When CoSeO4·5H2O in P-1 is calculated with r²SCAN+rVV10 (remark: the magnetic order is undecided), the max. atomic moment is 2.59 Bohr magnetons, the net magnetization is 0.19 T and the energy of the lowest non-ferromagnetic order relative to the ferromagnetic state is 0.0 meV per magnetic atom.
We ran diffusion Monte Carlo on cohesion (with LDA's fixed nodes) on Sn2O3 in R-3 and found that its DMC cohesive energy is 4.67 eV atom⁻¹.
We ran PBEsol+DMFT at 600 K with a fixed double counting, paramagnetic on BiNi2Sc5 in I4/mcm and found that its PM-state E_gap (DMFT) is 0.0 eV, its DMFT mass enhancement is 1.02, its linear specific-heat coefficient γ (DMFT, per f.u.) is 28.3 mJ/(mol K²), its largest equal-time local moment ⟨m_z²⟩^(1/2) from dynamical mean-field theory (DMFT) is 1.02 Bohr magnetons and its DMFT long-time local moment along one axis in the paramagnetic state, maximum over sites is 0.04 Bohr magnetons.
We ran r²SCAN+rVV10 on the (001) surface of Pb2TiO(SeO3)2ClF in P21 and found that its ionisation energy is 5.85 eV.
We ran r2SCAN on SnCuPt2 in I4/mmm and found that its density is 15.33 g/cm^3, its energy relative to competing phases is 43 meV/atom, its energy of cohesion is 4.99 eV atom⁻¹ and its electronic density of states at the Fermi level N(EF) is 0.25 per eV per atom.
When Zn2MgSe3 in Cc is calculated with HSE06, the calculated bandgap energy is 2.84 eV.
When a (102) slab of SnNiMgO4 in P4_122 is calculated with r2SCAN (remark: may be polar), the surface energy σ is 1.66 J m⁻².
We ran r²SCAN+U on vanadium sesquioxide in Ibca and found that its K0 is 213 GPa. Experimentally, V2O3 (R-3c) has a bulk modulus of 173.5 GPa.